Calculated properties

gaseous Sc(Me-amd)3, Me-amd: N,N'-dimethylacetamidinato | PBE0-D3(BJ) | min. d(Sc-N) (central atom–ligand): 2.183 Å | max. Sc-N bond length (central atom to ligand): 2.194 Å | IAO atomic charge at the Sc center: 1.36 e | QTAIM charge on the central Sc: 2.10 e